Simulation summary

At the HSE06 hybrid DFT level, GdAu6Si2 [P4/mmm] shows a net magnetization of 0.79 Bohr magnetons per atom.

According to r2SCAN+rVV10+SOC, Rb3NbSe2Te2 [Fmm2] has a theoretical smallest direct gap of 1.565 eV.

According to vdW-DF-C09, ordered W₀.₅Mo₀.₅O₃ [R3m, no. 160] ((0001) in-plane biaxial strain of -1%) has an effective mass of electrons of 0.79 mₑ.

At the r2SCAN meta-GGA level, TiGeO₄ [P-4m2, no. 115] (remark: doubtful) shows a harmonic average of the effective mass of holes over crystal directions of 1.168 mₑ.

According to DFT (PBEsol), AuAg₂InSn₄ [P-3m1, no. 164] has an electronic DOS in a window of about ±0.2 eV centered on the Fermi energy of 0.459 states/eV per atom.

According to DFT (PBEsol), B₃NP₂ [P3m1, no. 156] has a C13 of 65.84 GPa, a C33 of 529.4 GPa, a C44 of 156.8 GPa, a Poisson's ratio ν_H in the Hill approximation of 0.191, a Vickers hardness (empirical model) of 23.23 GPa and a longitudinal wave velocity of the polycrystalline aggregate of 11.42 km s⁻¹.

According to r2SCAN meta-GGA, Cr₂Pd₃Pt₃ [Fmmm, no. 69] (remark: not the ground state) has a formation enthalpy of -0.24 eV atom⁻¹.

At the HSE12 level, FeIn₅ [I4/mcm, no. 140] shows an electronic DOS in a window of about ±0.4 eV centered on the Fermi energy of 0.339 states/eV per atom, a spin polarisation near the Fermi level of -9.43 % and a max. atomic spin moment m_s of 3.170 Bohr magnetons.

At the DFT (PBEsol) level, CrMn₃Ni₂ [Amm2, no. 38] (pressure: 12 GPa) shows an electronic DOS in a window of about ±0.2 eV centered on the Fermi energy of 1.262 states/eV per atom.

According to MACE-MPA-0 (machine-learned potential), Ta₃CrW₂C₃ [P3m1, no. 156] has a lowest Γ-point phonon frequency excluding acoustic modes (imaginary reported as negative) of 48.08 cm^-1.

According to SevenNet-0 (machine-learned potential), CuZn₇ [R-3m, no. 166] has a C11 of 83.70 GPa, a C12 of 75.97 GPa, a C13 of 80.74 GPa, a C33 of 88.41 GPa, a C44 of 8.49 GPa and a highest phonon frequency at q = 0 for the cell used in the calculation of 185.9 cm^-1.

At the BEEF-vdW level, MgLa₂ [I4/mmm, no. 139] (pressure: 4.5 GPa) shows an electronic DOS in a window of about ±0.2 eV centered on the Fermi energy of 1.155 states/eV per atom and an average Fermi velocity of 3.465 10⁵ m/s.